{"compound": "mono-Cl-terminated Si(100)-(2×1) (one Cl bonded to each dimer atom)", "system": "etch step (*Si)SiCl3 + *Si-Cl → *Si-*Si + SiCl4(g), where the two that stay were already bonded before the step (SiCl4 leaving, with a neighbour's Cl; once the site has reacted with 2 HCl), periodic surface cell, 1.18 nm² in area", "method": "r2SCAN+rVV10", "remark": "includes the strain of a crowded layer", "Si-Cl separation at the saddle point (bond formed in the reaction) [angstrom]": 2.33, "Si-Cl separation at the saddle point (bond broken in the reaction) [angstrom]": 2.22, "Si-Si distance at the transition state, a bond that the reaction breaks [angstrom]": 3.61, "lower bound on the magnitude of the transition-state imaginary frequency [cm^-1]": 135}